Simulation summary

Calculations on hexagonal YAgGe (space group P$\bar{6}$2m) with DFT (r2SCAN) yield a mean net atomic charge of Y from Bader analysis of 1.68 e, a mean net atomic charge of Ag from Bader analysis of -0.47 e and a mean net atomic charge of Ge from Bader analysis of -1.21 e.
Calculations on cubic TiFeRhSn (space group F$\bar{4}$3m) with DFT (r2SCAN) yield an Im ε$_{inter}$ at ħω = 0.5 eV of 51, an Im ε$_{inter}$ at ħω = 0.75 eV of 35, an Im ε$_{inter}$ at ħω = 1 eV of 23, an Im ε$_{inter}$ at ħω = 1.25 eV of 23, an Im ε$_{inter}$ at ħω = 1.5 eV of 26 and an Im ε$_{inter}$ at ħω = 2 eV of 16.
Calculations on Ca2MnO4 (space group I4/mmm) with r2SCAN+U yield a V$_{zz}$(Ca) of -2.23 ×10²¹ V/m², a quadrupole asymmetry parameter for calcium of 0.00, a magnitude of e²qQ/h at the Ca site of 2.20 MHz, a highest Ca NQR frequency of 0.471 MHz, a V$_{zz}$(Mn) of -1.75 ×10²¹ V/m² and a quadrupole asymmetry parameter for manganese of 0.01.
With hybrid DFT (HSE06), we obtain for orthorhombic BeN$_{6}$O$_{14}$ (space group Fdd2) a calculated smallest direct gap of 3.19 eV and a calculated band gap including spin-orbit coupling of 3.17 eV.
With DFT (r2SCAN), we obtain for Zr2Bi (space group I4/mmm) an average QTAIM atomic volume of Zr of 19.1 Å³ and an average QTAIM atomic volume of Bi of 33.3 Å³.
With DFT (r2SCAN), we obtain for GaHf5S8 (space group C2/m) an average volume per atom of 21 Å³/atom.
Calculations on orthorhombic Y$_{2}$RhB$_{6}$ (space group Pbam) with DFT (r2SCAN) yield a volume-normalised absorption cross-section of a small spherical particle in water over 400–700 nm of 13 μm²/μm³ and a volume-normalised absorption cross-section of a small spherical particle in water over 700–1350 nm of 6.2 μm²/μm³.
With r2SCAN+U, we obtain for CCoNaO₇P (space group #4) a ΔH$_{f}$ of -1.7 eV/atom.
With r2SCAN+U, we obtain for triclinic Bi$_{4}$MnFe$_{3}$O$_{12}$ (space group P1) an average QTAIM atomic volume of Bi of 17.8 Å³, an average QTAIM atomic volume of Mn of 7.9 Å³, an average QTAIM atomic volume of Fe of 7.7 Å³ and an average QTAIM atomic volume of O of 12.4 Å³.
With DFT (r2SCAN), we obtain for rhombohedral CaAg$_{2}$(CO$_{3}$)$_{2}$ (space group R$\bar{3}$) a minimum C–O interatomic distance of 1.29 Å, a minimum Ca–O interatomic distance of 2.32 Å and a minimum Ag–O interatomic distance of 2.39 Å.
Calculations on monoclinic SrPdP$_{6}$ (space group C2/m) with DFT (r2SCAN) yield a shortest P–P distance of 2.23 Å, a minimum Pd–P interatomic distance of 2.39 Å and a minimum Sr–Pd interatomic distance of 3.08 Å.
Calculations on monoclinic K$_{2}$MgNp$_{2}$S$_{6}$ (space group C2/m) with r2SCAN+rVV10 yield a size of the spin moment per neptunium atom with spin-orbit interaction included of 2.73 μB.
Calculations on rhombohedral Ti$_{3}$V$_{2}$Sb(PO$_{4}$)$_{6}$ (space group R3) with r2SCAN+U yield an energy offset ΔE to the next same-spin valence band of 0.00 eV and an energy spacing ΔE between the α- and β-spin valence-band tops of 0.27 eV.
With DFT (r2SCAN), we obtain for Sr3Cu2Ge4 (space group C2/m) an unscreened intraband plasma energy of 3.25 eV, a minimum unscreened plasma energy over polarizations of 1.77 eV, a position of the lowest plasmon resonance of 12.65 eV, a solar energy absorption of an opaque layer of 57 %, a visible light transmittance of a 10 nm film of 35 % and a spectral extent of optical hyperbolicity of 0.00 eV.
Calculations on rhombohedral KCa$_{3}$SbO$_{6}$ (space group R$\bar{3}$c) with DFT (r2SCAN) yield a ΔE$_{hull}$ of 82 meV/atom, an atomisation energy per atom of 4.93 eV/atom, a crystal density of 4.15 g/cm3 and a heat of formation with spin-orbit effects included of -2.500 eV/atom.
Calculations on trigonal K$_{3}$AgZn$_{2}$F$_{9}$ (space group P$\bar{3}$m1) with DFT (r2SCAN) yield a calculated VBM-to-CBM gap of the insulating spin channel of 4.09 eV.
With r2SCAN+U, we obtain for monoclinic CuCdZnF$_{6}$ (space group C2/c) a ΔE$_{hull}$ of 34 meV/atom and a crystal density of 5.19 g/cm3.
Calculations on rhombohedral Zr$_{2}$Mn$_{3}$Ga (space group R$\bar{3}$m) with DFT (r2SCAN) yield an average volume per atom of 17 Å³/atom.
With DFT (r2SCAN), we obtain for tetragonal Co$_{3}$Al (space group P4/mmm) a site-resolved magnetic moment (Al) of -0.06 μB.
Calculations on Pt2CuAu6 (space group C2/m) with DFT (r2SCAN) yield a perceptual lightness L* of 82, an a* of 0.00, a CIELAB yellow-blue coordinate b* of 5 and a C* of 5.
With DFT (r2SCAN), we obtain for orthorhombic Sc$_{11}$Zn$_{4}$Al$_{9}$ (space group Cmmm) a Weiss temperature of 14 K.
With DFT (r2SCAN), we obtain for BaRhAsF (space group P4/nmm) a mean net atomic charge of Ba from Bader analysis of 1.54 e, a mean net atomic charge of Rh from Bader analysis of -0.27 e, a mean net atomic charge of As from Bader analysis of -0.41 e and a mean net atomic charge of F from Bader analysis of -0.86 e.
Calculations on TiCuZn2 (space group P4/mmm) with DFT (r2SCAN) yield a Ti 3d electron count per atom (filled states) of 3.2, an occupied Ti 3d band centre relative to E$_{F}$ of -1.53 eV, a Cu 3d electron count per atom (filled states) of 9.8, an occupied Cu 3d band centre relative to E$_{F}$ of -3.23 eV, a Zn 3d electron count per atom (filled states) of 9.9 and an occupied Zn 3d band centre relative to E$_{F}$ of -7.43 eV.
With DFT (r2SCAN), we obtain for monoclinic CrFeAs$_{4}$ (space group P2/m) a ΔH$_{f}$ of -0.2 eV/atom.
With DFT (r2SCAN), we obtain for Ba2IrPdIn4 (space group Amm2) a N_5d(E$_{F}$) of Ba in states/(eV·Ba atom) of 0.39, a N_5d(E$_{F}$) of Ir in states/(eV·Ir atom) of 0.56, a N_4d(E$_{F}$) of Pd in states/(eV·Pd atom) of 0.13, a N_5s(E$_{F}$) of In in states/(eV·In atom) of 0.060 and a N_5p(E$_{F}$) of In in states/(eV·In atom) of 0.42.
With DFT (r2SCAN), we obtain for rhombohedral La$_{3}$YAl$_{8}$ (space group R3m) an Al 3p electron count per atom (filled states) of 2.1 and an occupied Al 3p band centre relative to E$_{F}$ of -2.88 eV.
With DFT (r2SCAN), we obtain for tetragonal MnZn$_{2}$Ga (space group P4/mmm) an intraband plasma frequency of 6.82 eV, a root-mean-square Fermi velocity of 9.00 ×10⁵ m/s, a λ × ρ$_{0}$ of 10.7 ×10⁻¹⁶ Ω m², a minimum plasma frequency of 6.62 eV, a largest principal plasma frequency of 6.91 eV and a resistivity–mean free path product along the best axis of 10.4 ×10⁻¹⁶ Ω m².
With DFT (r2SCAN), we obtain for cubic HfNiPtGa (space group F$\bar{4}$3m) a Hf 5d electron count per atom (filled states) of 3.1, an occupied Hf 5d band centre relative to E$_{F}$ of -3.53 eV, a Ni 3d electron count per atom (filled states) of 8.9, an occupied Ni 3d band centre relative to E$_{F}$ of -1.87 eV, a Pt 5d electron count per atom (filled states) of 8.8 and an occupied Pt 5d band centre relative to E$_{F}$ of -4.46 eV.
With DFT (r2SCAN), we obtain for monoclinic YMgCo (space group C2/m) a mean net atomic charge of Y from Bader analysis of 1.37 e, a mean net atomic charge of Mg from Bader analysis of 0.47 e and a mean net atomic charge of Co from Bader analysis of -1.83 e.
With r2SCAN+rVV10, we obtain for rhombohedral K$_{4}$ZnAs$_{2}$ (space group R$\bar{3}$m) a V$_{zz}$(Zn) of -15.6 ×10²¹ V/m², a quadrupole asymmetry parameter for zinc of 0.00, a magnitude of e²qQ/h at the Zn site of 46.1 MHz, a highest Zn NQR frequency of 13.8 MHz, a V$_{zz}$(As) of 6.10 ×10²¹ V/m² and a quadrupole asymmetry parameter for arsenic of 0.00.
With r2SCAN+rVV10, we obtain for monoclinic Ba$_{7}$Fe$_{6}$S$_{14}$ (space group C2/c) a modulus of elasticity in shear of 17.8 GPa, a modulus of elasticity of 47.1 GPa, a Poisson ratio (ν) of 0.32, a crystal density of 4.25 g/cm3, a bulk modulus of elasticity of 43.9 GPa and an A^U of 0.40.
With r2SCAN shifted to the HSE06 gap, we obtain for KSeF₅ (space group Pnma) an a-axis refractive index at 589 nm of 1.48, a refractive index at 589 nm for light polarized along b of 1.60 and a refractive index at 589 nm for light polarized along c of 1.59.